First-principles data

- MoO$_{2}$Cl on the (111) surface of molybdenum: r²SCAN+rVV10//rev-vdW-DF2 (remark: the same calculation in rev-vdW-DF2 missed its lab check) adsorption energy (negative if bound) -7.48 eV, formation energy (against Mo(s), HCl(g), H2O(g) and H2(g)) -5.54 eV